CsS₄SiTm (P2₁2₁2₁) was studied in r2SCAN+rVV10 and r2SCAN, where its elastic tensor component C44 equals 12.0 GPa, its elastic tensor component C55 equals 6.6 GPa and its elastic tensor component C66 equals 17.9 GPa.